β-Zn2V2O7 in C2/m, (110) facet, 5.0-Å-thick slab
functional: LDA+U
remark: doubtful: it includes the strain energy of another functional's geometry
specific surface energy: 0.77 J m⁻²

CsReN2F2 in C2/c, (001) facet, 9.2-Å-thick slab
functional: PET-MAD-S 1.6 (machine-learned potential)
specific surface energy: 0.12 J m⁻²